pyrite-type SnO2 (Pa-3) by HSE06 => computed VBM–CBM gap 2.00 eV [experiment: SnO2 (P42/mnm): band gap = 3.5 eV (n-type electrode)]